When a (001)-oriented surface of RbSb (space group #19) (12.7 Å film) is calculated with vdW-DF-cx, the CBM depth below vacuum is 0.92 eV.

We ran DFT-PBEsol on the (11-20) surface of MgCd2Se2Te (space group P3m1) (6.6 Å film) and found that its CBM depth below vacuum is 3.83 eV.

We ran DFT-r2SCAN on a (11-20)-oriented surface of Ca2BaBr6 (space group #162) (7.4 Å film) and found that its CBM depth below vacuum is 2.02 eV.

We ran DFT (LDA) on the (11-20) surface of MgCdSSe (space group P3m1) (8.3 Å film) and found that its CBM depth below vacuum is 4.33 eV.

We ran DFT-r2SCAN on a two-dimensional (2D) nanosheet of CrPS3Te and found that its CBM depth below vacuum is 5.18 eV.

We ran SCAN+rVV10 on a (110)-cut slab of CaBa2TeO6 (about 12 Å thick) and found that its CBM depth below vacuum is 2.71 eV.

We ran DFT-HSE06 on a (100)-cut slab of AgMgRbTe2 (about 9 Å thick, with S for the outermost Te) and found that its CBM depth below vacuum is 2.40 eV.

When a (10-10)-oriented surface of CdPb2Se3 (space group #164) (7.3 Å film) is calculated with DFT-r2SCAN, the CBM depth below vacuum is 3.84 eV.

When a (110)-oriented surface of MgHN (space group #40) (7.0 Å film) is calculated with DFT-HSE06, the CBM depth below vacuum is 2.06 eV.

We ran DFT-HSE06 on a (11-20)-oriented surface of LuKO2 (space group #194) (8.4 Å film) and found that its CBM depth below vacuum is 0.87 eV.

We ran DFT-PBEsol on a (101)-oriented surface of AlBaGeF (space group #129) (3.9 Å film) and found that its CBM depth below vacuum is 2.71 eV.

When the (010) surface of Bi2SSe2 (space group Pnma) (4.1 Å film) is calculated with HSE12, the CBM depth below vacuum is 3.98 eV.

We ran r²SCAN+D4 on the (001) surface of Cd3O2Cl2 (space group P21/c) (8.9 Å film) and found that its CBM depth below vacuum is 4.51 eV.

We ran DFT-r2SCAN on the (100) surface of Cd5S4Te (space group I-4m2) (8.5 Å film) and found that its CBM depth below vacuum is 4.11 eV.

When a (100)-oriented surface of arsenopyrite-type FeAsSe (10.7 Å film) is calculated with HISS, the CBM depth below vacuum is 4.27 eV.

When a (110)-oriented surface of lead(IV) sulfide (space group #205) (9.7 Å film) is calculated with DFT-PBEsol, the CBM depth below vacuum is 3.38 eV.

We ran HLE16 on a (110)-oriented surface of AgLaCaTe3 (space group #11) (7.7 Å film) and found that its CBM depth below vacuum is 5.20 eV.

We ran GAM on the (11-20) surface of Ga5PAs3Sb (space group R3m) (8.1 Å film) and found that its CBM depth below vacuum is 3.72 eV.

We ran DFT-r2SCAN on a (11-20)-oriented surface of Cd2KCsP2 (space group #164) (4.4 Å film) and found that its CBM depth below vacuum is 0.92 eV.

When the (010) surface of SbGaS2Te (space group Cc) (18.6 Å film) is calculated with DFT-HSE06, the CBM depth below vacuum is 4.16 eV.

When the (11-20) surface of Cd2Zn2Se3Te (space group R3m) (10.5 Å film) is calculated with DFT-r2SCAN, the CBM depth below vacuum is 4.02 eV.

When a (001)-oriented surface of Sc2YN3 (space group #129) (13.8 Å film) is calculated with HLE16, the CBM depth below vacuum is 2.73 eV.

We ran DFT-HSE06 on a (010)-oriented surface of double perovskite NbInSr2O6 (space group #14) (5.8 Å film) and found that its CBM depth below vacuum is 1.65 eV.

When a (11-20) film of SrHgO2 (about 12 Å thick, with Zn for the outermost Hg) is calculated with DFT-HSE06, the CBM depth below vacuum is 1.57 eV.